{"formula": "Rb₂AsAgCl₆", "sg": "Fm3̄m", "xc": "CHGNet 0.3.0 (machine-learned potential)", "cell volume per atom [Å³/atom]": 28.6}
{"formula": "CaIr₂SiGe", "sg": "I4mm", "case": "-1% biaxial strain in the (100) plane", "xc": "PBEsol", "remark": "without LO-TO splitting", "highest phonon wavenumber at q = 0 (without LO–TO splitting) [cm^-1]": 427}
{"formula": "PtNi₂Ga", "sg": "P4/mmm", "xc": "LAK", "net spin moment [μB per atom]": 0.27}
{"formula": "In₃PAsSb", "sg": "C222₁", "xc": "r2SCAN", "formation energy per atom [eV/atom]": -0.32}